{"compound": "Au₃GeNa", "space_group": "Pa-3", "system": "recoil-free γ-ray resonance absorption by gold-197", "method": "r²SCAN", "quadrupolar splitting for Au [mm/s]": -1.99, "V_zz(Au) [×10²¹ V/m²]": -18.4, "gold electric field gradient (EFG) asymmetry parameter": 0.36}
{"compound": "tetragonal AgGaS₂(101) covered by tetragonal CdSiAs₂(101)", "method": "r2SCAN+rVV10 with HSE06 band edges", "remark": "this method missed its lab check", "valence band lineup (CdSiAs₂ measured from AgGaS₂) [eV]": 0.40, "conduction band lineup (CdSiAs₂ measured from AgGaS₂) [eV]": -0.42}